Compound & Space group & Functional & Dimensionless Fröhlich hole–LO-phonon coupling strength & Frohlich parameter (electron) \\
\hline
BaCa2MgSi2O8 & P-3 & r2SCAN & 9.4 & 2.5 \\
IrSbTe & P2₁3 & r2SCAN & 0.18 & 0.32 \\
CaIn₂P₂ & P6₃/mmc & r2SCAN & 0.40 & 0.39 \\
Na₃GaS₃ & P2₁/c & r2SCAN & 5.3 & 2.1 \\
CsAgSe₄ & P2₁2₁2₁ & r2SCAN & 2.2 & 1.7 \\
AgCuCdSiS₄ & I4̄ & r2SCAN & 1.1 & 0.51 \\
MgHfO₃ (magnesium hafnate) & R3c & r2SCAN & 5.0 & 2.3 \\
In₄As₃P & P4̄3m & r2SCAN & 0.20 & 0.054 \\
BaBi₂O₆ & P3̄1m & r2SCAN & 6.1 & 2.1 \\
AuInSe₂ & P4̄2₁m & r2SCAN & 1.7 & 1.1 \\
Zr₂N₂S & P6₃/mmc & r2SCAN & 0.71 & 0.68 \\
kesterite Ag₂ZnSiSe₄ & - & r2SCAN & 0.86 & 0.36 \\
Rb2CaH4 & I4/mmm & r2SCAN & 5.3 & 3.4 \\
Sc2TiO5 & Cmc21 & r2SCAN & 3.1 & 4.5 \\
ZrS3 & P21/m & r2SCAN & 0.68 & 0.71 \\
hexagonal Al₄SiC₄ & - & r2SCAN & 1.7 & 0.53 \\
K2NiF4-type barium orthostannate & - & r2SCAN & 4.5 & 2.0 \\
red zinc diphosphide & - & r2SCAN & 0.16 & 0.26 \\
Zn₂InPN₄ & Pmn2₁ & r2SCAN & 1.5 & 0.64 \\
CaAl₂O₄ (monocalcium aluminate) & P2₁/m & r2SCAN & 3.7 & 3.6 \\
La₂MgTiO₆ (lanthanum magnesium titanate) & P2₁/c & r2SCAN & 3.7 & 4.0 \\
Ge₄Se₃S & P1̄ & r2SCAN & 0.70 & 0.43 \\
ZnAl2O4 spinel & Fd-3m & r2SCAN & 3.5 & 1.5 \\
InAlO₃ & P6₃/mmc & r2SCAN & 3.1 & 1.2 \\
Sn(SeO₃)₂ (tin(IV) selenite) & P2₁/c & r2SCAN & 8.2 & 4.0 \\
zircon-type ZrSiO₄ & - & r2SCAN & 3.9 & 4.7 \\
MgCdTe₂ & R3m & r2SCAN & 0.91 & 0.43 \\
AgScSe₂ & P2₁2₁2₁ & r2SCAN & 0.99 & 1.6 \\
InGeS3 & P-31m & r2SCAN & 1.8 & 0.61 \\
Zn₃BeO₄ & Pmn2₁ & r2SCAN & 2.7 & 1.0 \\
PbTi2O6 & C2/m & r2SCAN & 2.8 & 1.4 \\
tetragonal zircon BiVO4 & I41/amd & r2SCAN & 2.8 & 4.5 \\